{"formula": "Ca4MgTe5", "sg": "No. 166", "xc": "HSE", "computed width of the largest electronic gap close to EF [eV]": 2.356, "computed E_LUMO − E_HOMO [eV]": 2.356}
{"formula": "SrBi2O6", "sg": "P-31m", "case": "Au substituting for Bi, 1 in 6", "xc": "r²SCAN", "computed width of the largest electronic gap close to EF [eV]": 1.843, "computed E_LUMO − E_HOMO [eV]": 1.843, "measured": "undoped SrBi2O6 (P-31m): optical gap = 2.0 eV (diffuse reflectance)"}
{"formula": "K3NaCu2P2", "sg": "No. 6", "case": "Rb dopant on a K site (site 2 of 3), 1 in 12", "xc": "AM05", "computed width of the largest electronic gap close to EF [eV]": 0.922, "computed E_LUMO − E_HOMO [eV]": 0.922}
{"formula": "BeZn3S4", "sg": "No. 215", "case": "Ga dopant on a Zn site, 1 in 12", "xc": "GW (G0W0 from HSE06)", "computed width of the largest electronic gap close to EF [eV]": 2.617, "computed E_LUMO − E_HOMO [eV]": 0.987}
{"formula": "CaCr2O6", "sg": "No. 12", "xc": "HSE", "remark": "doubtful", "computed width of the largest electronic gap close to EF [eV]": 2.292}
{"formula": "BiAlO3", "sg": "No. 99", "xc": "DFT-LDA", "computed width of the largest electronic gap close to EF [eV]": 1.658, "computed E_LUMO − E_HOMO [eV]": 1.658}
{"formula": "Mg2Sn2PAs3", "sg": "No. 5", "case": "Pb dopant on a Sn site, 1 in 8", "xc": "DD-RSH-CAM", "computed width of the largest electronic gap close to EF [eV]": 1.304, "computed E_LUMO − E_HOMO [eV]": 1.304}
{"formula": "Cs2Ni3S4", "sg": "Fmmm", "xc": "RS-DDH", "computed width of the largest electronic gap close to EF [eV]": 2.550, "computed E_LUMO − E_HOMO [eV]": 2.550}